Calculated properties

Calculations on NaHoS2 in R-3m with HSE06 (remark: not the ground state) yield a calculated E_g of 3.2 eV.
With r²SCAN, we obtain for neutral v_Ca (site 2 of 2) in AuCa2Sr2 in C2/m (periodic cell with 30 atoms) (remark: doubtful: a label or description may not fit the structure that was computed) a mean radial shift ⟨Δr⟩ of the defect's first neighbours (negative if inward) of 0.232 angstrom and a maximum host-atom displacement of 2.756 angstrom.
With PBEsol, we obtain for MgZn2S3 in Imm2 a formation energy per atom of -1.0 eV/atom.
With PBEsol, we obtain for neutral v_Ru in Ir9RuNb2 in P4/mmm (48-site supercell, all Δμ = 0 relative to the elemental phases) (remark: doubtful) an energy of formation of 1.4 eV.
With r²SCAN, we obtain for PtCuAl4 in C2/m a formation energy per atom of -0.6 eV/atom.
With r²SCAN, we obtain for Ta substituting for Zr in Zr4Ru7Si6 in Im-3m (1 in 8) a lattice parameter a of 8.007 angstrom, an average distance from the impurity site to the 12 nearest atoms of 2.817 angstrom and a volumetric strain based on volume per atom of -0.722 %.
With HSE06, we obtain for the (001) surface of Zr5Te4 in I4/m (3.8 Å film) an E_vac − E_CBM of 3.5 eV.
With PBEsol, we obtain for a (010)-oriented TiNiSi-type PtTiGe surface (t_film = 5.8 Å) a surface energy γ of 2.2 J/m².
Calculations on a (110)-oriented Mo8Ti surface in I4/mmm (t_film = 13.3 Å) with r²SCAN+SOC yield a surface energy γ of 3.0 J/m².
Calculations on neutral Mg_i in AuMgKSe2 in P2/c (30-site supercell, all Δμ = 0 relative to the elemental phases) with PBEsol yield an energy of formation of 0.4 eV.
Calculations on Pt6Hf4Cd3Mg in Pm with PBEsol (remark: doubtful: it relaxed to a cell whose proportions differ from the given one's by over 8%) yield a volume per atom of 19 Å³/atom.
Calculations on ZnFe2MnN in P4/mmm with HSEsol yield a calculated E_g of 0.0 eV.
Calculations on the (100) surface of PdGeBi in C2/m (8.8 Å film) with optPBE-vdW (remark: doubtful: it includes the strain energy of another functional's geometry) yield a surface energy γ of 0.6 J/m².
Calculations on Al2Mg2S3Te2 in P-3m1 with sX-LDA yield a calculated smallest direct gap of 3.257 eV.
Calculations on GaInBaO4 in Imma with PBEsol yield an ω_max(Γ) of the simulation cell of 632.8 cm^-1.
With r²SCAN, we obtain for a (100)-oriented ZrY2P3 surface in I4/mmm (t_film = 9.7 Å) a surface energy γ of 1.5 J/m².